1. titanium platinum silicide (TiPtSi) (F4̄3m), under an applied pressure of 2 GPa: HSE06 calculated smallest direct gap 2.662 eV
2. barium ruthenium iron sulfide (BaRuFeS₆) (P6̄m2): LDA formation energy -0.9 eV per atom
3. LiZnP (P4/nmm): mBJ hole mass (harmonic mean over directions) 0.407 m_e
4. AgSbSe₃ (Cmcm): HSE06 formation energy -0.1 eV per atom
5. BaMgPF (P4/nmm), on the lattice of BaMgAsF: DSH calculated band gap 3.0 eV
6. Y₂CuZnAs₂O₂ (P4̄m2), +2.4% (110) biaxial strain: MACE-MPA-0 (machine-learned potential) lowest optical phonon at the zone centre (negative if imaginary) 49.23 cm⁻¹
7. Zr3IrZnNiAl3 (P-6): WC calculated band gap 0.0 eV
8. barium phosphide (BaP₃) (C2/m), +3% (100) biaxial strain: PBEsol energy relative to the unstrained cell 11.03 meV/atom, mean in-plane stress, positive in tension 2.384 GPa